Ca2AgAu2Zn (space group Ibam); r²SCAN; ħω_p: 4.40 eV; square root of the mean-square Fermi velocity: 5.82 ×10⁵ m/s; product of resistivity and mean free path: 16.6 ×10⁻¹⁶ Ω m²; smallest intraband plasma frequency: 3.10 eV; ω$_p$,max: 4.93 eV; product of resistivity and electron mean free path along the most favourable axis: 13.3 ×10⁻¹⁶ Ω m²
Ca4Pd2Ag5 (space group P2/m); r²SCAN; ħω_p: 4.87 eV; square root of the mean-square Fermi velocity: 7.98 ×10⁵ m/s; product of resistivity and mean free path: 17.2 ×10⁻¹⁶ Ω m²; smallest intraband plasma frequency: 4.45 eV; ω$_p$,max: 5.41 eV; product of resistivity and electron mean free path along the most favourable axis: 13.9 ×10⁻¹⁶ Ω m²
orthorhombic Sc$_2$ZrZn$_2$ (space group #63); r²SCAN; ħω_p: 2.73 eV; square root of the mean-square Fermi velocity: 2.49 ×10⁵ m/s; product of resistivity and mean free path: 17.9 ×10⁻¹⁶ Ω m²; smallest intraband plasma frequency: 1.74 eV; ω$_p$,max: 3.28 eV; product of resistivity and electron mean free path along the most favourable axis: 13.0 ×10⁻¹⁶ Ω m²
tetragonal La$_3$GaO (space group #123); r²SCAN; ħω_p: 3.97 eV; square root of the mean-square Fermi velocity: 3.95 ×10⁵ m/s; product of resistivity and mean free path: 13.4 ×10⁻¹⁶ Ω m²; smallest intraband plasma frequency: 3.05 eV; ω$_p$,max: 4.36 eV; product of resistivity and electron mean free path along the most favourable axis: 11.3 ×10⁻¹⁶ Ω m²
CaV2Ru3 (space group P4/mmm); r²SCAN; ħω_p: 2.76 eV; square root of the mean-square Fermi velocity: 2.70 ×10⁵ m/s; product of resistivity and mean free path: 20.3 ×10⁻¹⁶ Ω m²; smallest intraband plasma frequency: 2.37 eV; ω$_p$,max: 2.94 eV; product of resistivity and electron mean free path along the most favourable axis: 20.2 ×10⁻¹⁶ Ω m²
Sc3RhGa5 (space group Amm2); r²SCAN; ħω_p: 2.66 eV; square root of the mean-square Fermi velocity: 3.64 ×10⁵ m/s; product of resistivity and mean free path: 26.9 ×10⁻¹⁶ Ω m²; smallest intraband plasma frequency: 1.95 eV; ω$_p$,max: 3.53 eV; product of resistivity and electron mean free path along the most favourable axis: 16.9 ×10⁻¹⁶ Ω m²
orthorhombic Pt$_2$GaSn (space group #62); r²SCAN; ħω_p: 5.50 eV; square root of the mean-square Fermi velocity: 7.85 ×10⁵ m/s; product of resistivity and mean free path: 13.9 ×10⁻¹⁶ Ω m²; smallest intraband plasma frequency: 5.06 eV; ω$_p$,max: 5.81 eV; product of resistivity and electron mean free path along the most favourable axis: 12.0 ×10⁻¹⁶ Ω m²
tetragonal Pt$_6$SnSb (space group #123); r²SCAN; ħω_p: 3.02 eV; square root of the mean-square Fermi velocity: 3.92 ×10⁵ m/s; product of resistivity and mean free path: 22.4 ×10⁻¹⁶ Ω m²; smallest intraband plasma frequency: 2.55 eV; ω$_p$,max: 3.22 eV; product of resistivity and electron mean free path along the most favourable axis: 19.4 ×10⁻¹⁶ Ω m²
Ba2Pt3AgSi4 (space group P-4m2); r²SCAN; ħω_p: 4.13 eV; square root of the mean-square Fermi velocity: 5.15 ×10⁵ m/s; product of resistivity and mean free path: 15.7 ×10⁻¹⁶ Ω m²; smallest intraband plasma frequency: 2.75 eV; ω$_p$,max: 4.67 eV; product of resistivity and electron mean free path along the most favourable axis: 12.1 ×10⁻¹⁶ Ω m²
AuY8Te4Se3 (space group No. 166); r2SCAN+rVV10; ħω_p: 2.68 eV; square root of the mean-square Fermi velocity: 3.65 ×10⁵ m/s; product of resistivity and mean free path: 27.6 ×10⁻¹⁶ Ω m²; smallest intraband plasma frequency: 2.34 eV; ω$_p$,max: 2.84 eV; product of resistivity and electron mean free path along the most favourable axis: 24.8 ×10⁻¹⁶ Ω m²
Na3NpGe2Te6 (space group C2/m); r2SCAN+rVV10; ħω_p: 1.93 eV; square root of the mean-square Fermi velocity: 3.35 ×10⁵ m/s; product of resistivity and mean free path: 49.4 ×10⁻¹⁶ Ω m²; smallest intraband plasma frequency: 0.88 eV; ω$_p$,max: 2.29 eV; product of resistivity and electron mean free path along the most favourable axis: 35.4 ×10⁻¹⁶ Ω m²
Co3Rh2Ir4 (space group C2/m); r²SCAN; ħω_p: 5.11 eV; square root of the mean-square Fermi velocity: 3.69 ×10⁵ m/s; product of resistivity and mean free path: 7.66 ×10⁻¹⁶ Ω m²; smallest intraband plasma frequency: 4.00 eV; ω$_p$,max: 6.46 eV; product of resistivity and electron mean free path along the most favourable axis: 5.13 ×10⁻¹⁶ Ω m²
tetragonal Hf$_2$MoB$_2$ (space group #127); r²SCAN; ħω_p: 4.79 eV; square root of the mean-square Fermi velocity: 5.07 ×10⁵ m/s; product of resistivity and mean free path: 11.4 ×10⁻¹⁶ Ω m²; smallest intraband plasma frequency: 4.08 eV; ω$_p$,max: 5.96 eV; product of resistivity and electron mean free path along the most favourable axis: 7.28 ×10⁻¹⁶ Ω m²
trigonal Y$_2$IrPd$_3$In$_2$ (space group #156); r²SCAN; ħω_p: 4.26 eV; square root of the mean-square Fermi velocity: 5.07 ×10⁵ m/s; product of resistivity and mean free path: 15.1 ×10⁻¹⁶ Ω m²; smallest intraband plasma frequency: 3.51 eV; ω$_p$,max: 4.59 eV; product of resistivity and electron mean free path along the most favourable axis: 13.5 ×10⁻¹⁶ Ω m²
orthorhombic La$_7$Ga$_3$N$_2$ (space group #65); r²SCAN; ħω_p: 2.52 eV; square root of the mean-square Fermi velocity: 2.93 ×10⁵ m/s; product of resistivity and mean free path: 25.5 ×10⁻¹⁶ Ω m²; smallest intraband plasma frequency: 2.48 eV; ω$_p$,max: 2.58 eV; product of resistivity and electron mean free path along the most favourable axis: 23.9 ×10⁻¹⁶ Ω m²
La5Ni2Au5 (space group C2/m); r²SCAN; ħω_p: 2.99 eV; square root of the mean-square Fermi velocity: 3.69 ×10⁵ m/s; product of resistivity and mean free path: 21.6 ×10⁻¹⁶ Ω m²; smallest intraband plasma frequency: 2.35 eV; ω$_p$,max: 3.52 eV; product of resistivity and electron mean free path along the most favourable axis: 16.0 ×10⁻¹⁶ Ω m²
hexagonal HfOsAs (space group #189); r²SCAN; ħω_p: 3.10 eV; square root of the mean-square Fermi velocity: 2.96 ×10⁵ m/s; product of resistivity and mean free path: 17.0 ×10⁻¹⁶ Ω m²; smallest intraband plasma frequency: 2.02 eV; ω$_p$,max: 4.55 eV; product of resistivity and electron mean free path along the most favourable axis: 8.10 ×10⁻¹⁶ Ω m²
cubic Ti$_4$Ir$_7$Si$_6$ (space group #229); r²SCAN; ħω_p: 2.07 eV; square root of the mean-square Fermi velocity: 2.94 ×10⁵ m/s; product of resistivity and mean free path: 34.0 ×10⁻¹⁶ Ω m²
trigonal WMo$_2$ (space group #164); r²SCAN; ħω_p: 7.85 eV; square root of the mean-square Fermi velocity: 8.81 ×10⁵ m/s; product of resistivity and mean free path: 7.36 ×10⁻¹⁶ Ω m²; smallest intraband plasma frequency: 7.76 eV; ω$_p$,max: 8.02 eV; product of resistivity and electron mean free path along the most favourable axis: 7.01 ×10⁻¹⁶ Ω m²
tetragonal MgNb$_4$Rh$_5$ (space group #123); r²SCAN; ħω_p: 6.08 eV; square root of the mean-square Fermi velocity: 5.29 ×10⁵ m/s; product of resistivity and mean free path: 7.42 ×10⁻¹⁶ Ω m²; smallest intraband plasma frequency: 5.30 eV; ω$_p$,max: 6.43 eV; product of resistivity and electron mean free path along the most favourable axis: 6.60 ×10⁻¹⁶ Ω m²
tetragonal La$_4$Ge$_2$Bi (space group #122); r²SCAN; ħω_p: 1.45 eV; square root of the mean-square Fermi velocity: 1.91 ×10⁵ m/s; product of resistivity and mean free path: 49.8 ×10⁻¹⁶ Ω m²; smallest intraband plasma frequency: 1.23 eV; ω$_p$,max: 1.81 eV; product of resistivity and electron mean free path along the most favourable axis: 32.7 ×10⁻¹⁶ Ω m²
orthorhombic La$_2$SnTe$_5$ (space group #55); r2SCAN+rVV10; ħω_p: 1.76 eV; square root of the mean-square Fermi velocity: 3.21 ×10⁵ m/s; product of resistivity and mean free path: 59.2 ×10⁻¹⁶ Ω m²; smallest intraband plasma frequency: 0.84 eV; ω$_p$,max: 2.36 eV; product of resistivity and electron mean free path along the most favourable axis: 32.3 ×10⁻¹⁶ Ω m²
Sc2Zr (space group C2/m); r²SCAN; ħω_p: 2.46 eV; square root of the mean-square Fermi velocity: 2.65 ×10⁵ m/s; product of resistivity and mean free path: 22.8 ×10⁻¹⁶ Ω m²; smallest intraband plasma frequency: 2.05 eV; ω$_p$,max: 2.94 eV; product of resistivity and electron mean free path along the most favourable axis: 15.6 ×10⁻¹⁶ Ω m²
cubic Nb$_2$WMn (space group #225); r²SCAN; ħω_p: 5.05 eV; square root of the mean-square Fermi velocity: 5.16 ×10⁵ m/s; product of resistivity and mean free path: 10.6 ×10⁻¹⁶ Ω m²